First-principles data

A surface Ta atom (bonded to 5 N, and to C of the adsorbate; 0.5 Å below the adsorbate-free surface's top heavy atom) beside reacted acetylacetone (enol) (split into C5H7O (on Ta) and OH (on Ta)) on clean (100) facet of the cubic polymorph of TaN (distorted structure) (coverage = 0.65/nm2) was studied in RPBE ΔSCF on r²SCAN+rVV10 geometries (remark: its lab check passed, but had no case like this; the thin slab distorts; the surface is metastable, as it has a lower form; the slab is probably too thin, so it may be 0.4 eV off; its calibration, in a metal, may not carry over; other products may be lower), where its Ta 4f7/2 core-electron binding energy (CEBE) from E$_F$ on a scale anchored to one measured line equals 23.38 eV.